crystal, symmetry, system, functional, remark, result
WSeS, P-3m1, electrons in the conduction band, r²SCAN+SOC, "The undoped crystal's own electrons and holes change the coefficient by 10 μV/K or more up to 10¹⁹ per cm³ at 900 K, and the second set's often at heavier doping and lower temperature too. Those values hang on the gap, and on giving electrons and holes the same relaxation time. r2SCAN usually makes a gap too narrow. HSE06 gives these bands a gap of 0.96 eV", highest power factor over relaxation time (300 K) 8.5 ×10¹⁰ W/(m K² s); highest power factor over relaxation time (600 K) 19 ×10¹⁰ W/(m K² s); highest power factor over relaxation time (900 K) 33 ×10¹⁰ W/(m K² s)
Ca2PdF6, Cmce, p-type conduction, HSE06+SOC, "The holes are so heavy that they may hop rather than move in bands, which the calculation assumes", highest power factor over relaxation time (300 K) 1.8 ×10¹⁰ W/(m K² s)
marcasite-type FeSe2, Pnnm, electrons in the conduction band, HSE06+SOC, -, "highest power factor over relaxation time (with a coefficient of at least 100 microvolt per K, 300 K) 6.6 ×10¹⁰ W/(m K² s)"
orthorhombic BaPbO3, -, p-type conduction, HSE06+SOC, -, highest power factor over relaxation time (300 K) 28 ×10¹⁰ W/(m K² s); highest power factor over relaxation time (600 K) 57 ×10¹⁰ W/(m K² s); highest power factor over relaxation time (900 K) 75 ×10¹⁰ W/(m K² s)
SrGa12O19 magnetoplumbite, -, p-type conduction, HSE, -, highest power factor over relaxation time (300 K) 14 ×10¹⁰ W/(m K² s); highest power factor over relaxation time (600 K) 20 ×10¹⁰ W/(m K² s); highest power factor over relaxation time (900 K) 20 ×10¹⁰ W/(m K² s)
PtSi3P2, P1, p-type conduction, HSE06+SOC, -, highest power factor over relaxation time (900 K) 53 ×10¹⁰ W/(m K² s)
InAl3Te4, P6_3mc, electrons in the conduction band, r²SCAN+SOC, "The undoped crystal's own electrons and holes change the coefficient by 10 μV/K or more up to 10¹⁸ per cm³ at 900 K, and the second set's often at heavier doping and lower temperature too. Those values hang on the gap, and on giving electrons and holes the same relaxation time. r2SCAN usually makes a gap too narrow. HSE06 gives these bands a gap of 1.27 eV", highest power factor over relaxation time (300 K) 17 ×10¹⁰ W/(m K² s); highest power factor over relaxation time (600 K) 48 ×10¹⁰ W/(m K² s); highest power factor over relaxation time (900 K) 75 ×10¹⁰ W/(m K² s)
TiRhBi, F-43m, holes, HSE06+SOC, -, highest power factor over relaxation time (300 K) 11 ×10¹⁰ W/(m K² s); highest power factor over relaxation time (600 K) 37 ×10¹⁰ W/(m K² s); highest power factor over relaxation time (900 K) 70 ×10¹⁰ W/(m K² s)
LaNb7O19, P321, electrons in the conduction band, r²SCAN+SOC, -, highest power factor over relaxation time (300 K) 5.8 ×10¹⁰ W/(m K² s); highest power factor over relaxation time (600 K) 6.4 ×10¹⁰ W/(m K² s); highest power factor over relaxation time (900 K) 7.0 ×10¹⁰ W/(m K² s)
SrBr2, Pnma, electrons in the conduction band, r²SCAN+SOC, -, highest power factor over relaxation time (300 K) 12 ×10¹⁰ W/(m K² s); highest power factor over relaxation time (600 K) 28 ×10¹⁰ W/(m K² s); highest power factor over relaxation time (900 K) 40 ×10¹⁰ W/(m K² s)
hexagonal Na3Bi, P6_3/mmc, p-type conduction, HSE06+SOC, -, "highest power factor over relaxation time (with a coefficient of at least 100 microvolt per K, 300 K) 3.3 ×10¹⁰ W/(m K² s); highest power factor over relaxation time (with a coefficient of at least 100 microvolt per K, 600 K) 16 ×10¹⁰ W/(m K² s)"
Ag2Ta4O11, R-3c, p-type conduction, HSE06+SOC, -, highest power factor over relaxation time (300 K) 13 ×10¹⁰ W/(m K² s); highest power factor over relaxation time (600 K) 17 ×10¹⁰ W/(m K² s); highest power factor over relaxation time (900 K) 18 ×10¹⁰ W/(m K² s)